Calculated properties

When the band of the Si-N stretch of NH2 bonded to Si (mixed with the motion of the slab's own bonds; 4 modes per cell) at the reacting site after the step N-H* + HfCl4 → N-HfCl3* + HCl on α-cristobalite SiO2(101) surface with 4.9 NH2/nm² (cell area 1.6 nm²) is calculated with rev-vdW-DF2 (remark: not checked against measurements; one of several forms of this termination; the product may have lower forms), the integrated IR absorption intensity per cell, polarised along the surface normal is 62 km/mol.
We ran rev-vdW-DF2 on the band of the Si-H stretch of SiH bonded to three Si (the 3rd highest in wavenumber of 3 such; one mode per cell) at the reacting site after the step Si-H* + Ir(acac)3 → Si-Ir(acac)2* + Hacac on H/Si(100)-(2×1) at 1 ML coverage (one H on each dimerized Si) (cell area 1.2 nm²) (remark: not checked against measurements; the product may have lower forms) and found that its integrated IR absorption intensity per cell, polarised along the surface normal is 12 km/mol.
When the band of the Hf-N stretch of NH bonded to Hf and N (mixed with the rock of NH2 bonded to Hf and Si; one mode per cell) at the reacting site after the step N-HfCl3* + N2H4 → N-HfCl2(NHNH2)* + HCl (earlier: HfCl4 binds at N-H and loses Cl as HCl) on β-Si3N4(0001) with surface densities of 6.0 nm⁻² for NH2 and 6.0 nm⁻² for NH (cell area 1.5 nm²) is calculated with rev-vdW-DF2 (remark: not checked against measurements; the product may have lower forms; less sure, as it couples to atoms that were held), the integrated IR absorption intensity per cell, polarised along the surface normal is 9.8 km/mol.